DFT results

DFT-r2SCAN predicts that Ta₆CrGa₂ (P6̄2m) has a Re(ε) at 633 nm of 2.1 and an imaginary part of the relative permittivity at 633 nm of 25. DFT-r2SCAN predicts that SmCd2 (P6/mmm) has an interband contribution to ε2 at 0.5 eV of 24, an interband contribution to ε2 at 0.75 eV of 22, an interband contribution to ε2 at 1 eV of 26, an interband contribution to ε2 at 1.25 eV of 21, an interband contribution to ε2 at 1.5 eV of 24 and an interband contribution to ε2 at 2 eV of 11. r2SCAN+U gives NaNp₂F₉ (Pnma) a formation energy from the elements of -3.84 eV per atom. DFT-r2SCAN predicts that Rb3AmV2O8 (P-3m1) has a magnitude of ms(Am) with SOC of 5.17 μB and a net spin moment with SOC of 5.82 μB per formula unit. r2SCAN+U gives Tl₂AlPu₃O₁₂ (C2/m) a formation energy from the elements of -2.32 eV per atom. DFT-r2SCAN predicts that the 119Sn Mössbauer spectrum of RhSn2 (I4/mcm) has a Sn Mössbauer shift δ (w.r.t. CaSnO₃ or SnO₂) of 2.04 mm/s, a ΔEQ(Sn) of 0.83 mm/s, a principal EFG component Vzz at the Sn site of -9.08 ×10²¹ V/m² and a ηQ(Sn) of 0.82. r2SCAN+rVV10 gives Sn₄SbTe₅ (I4/m) a L* (CIELAB colour) of 90, an a* value of 2, a yellowness (b*) of 2 and a C*ab of 3. DFT-HSE06 gives CsNaFe₂Br₈ (P1̄) a calculated Eg of 2.98 eV.